Calculated properties

Task: estimate the HSE06@PBE result for the cadmium mercury zinc sulfide Cd2HgZnS4 (Pm) (biaxially strained by -1.5% in the (001) plane).
Answer: calculated electronic band gap 1.72 eV

Q: What does DFT (r2SCAN) give for ZrSi2O6 (C222) (P = 5 GPa)?
A: The volume per atom is 16.3 Å³/atom.

Task: estimate the DFT-PBEsol result for FeCoPtNi (Pmmm) (remark: without LO-TO splitting).
Answer: highest optical phonon frequency at Γ 249 cm⁻¹

Q: What does optB86b-vdW give for the Mn-Rh-In compound MnRh2In (P4/mmm) (biaxially strained by -1% in the (001) plane)?
A: The volume per atom is 15.0 Å³/atom.

Q: What does PET-MAD-S 1.6 (machine-learned potential) give for ordered Ga0.6Al0.4As (I-4m2) (uniaxial strain ε = -1.5% along [100])?
A: The strain-induced change in total energy is 1.904 meV/atom and the uniaxial stress (tension positive) is -1.707 GPa.

Task: estimate the DFT (r2SCAN) result for the Rh-Ni-Al compound RhNiAl (P3m1) (remark: doubtful).
Answer: modulus of rigidity (Hill average) 91.23 GPa, aggregate Young's modulus Y (VRH) 233.2 GPa, elastic modulus C11 300.9 GPa, elastic modulus C12 117.5 GPa, elastic modulus C13 96.74 GPa and elastic modulus C33 352.6 GPa

Task: estimate the AM05 result for the Rh-Pd compound Rh2Pd7 (Fmmm).
Answer: density of electronic states g(E) within roughly 0.2 eV on either side of the Fermi level 1.968 states/eV per atom, spin polarization near the Fermi level -7.39 % and maximum atom-resolved spin moment 0.588 Bohr magnetons

Task: estimate the PBEsol+DMFT result for the Fe-Cd compound Fe8Cd (I4/mmm).
Answer: maximum PM-phase persistent d-shell moment 2.144 Bohr magnetons and largest instantaneous d-shell magnetic moment 2.540 Bohr magnetons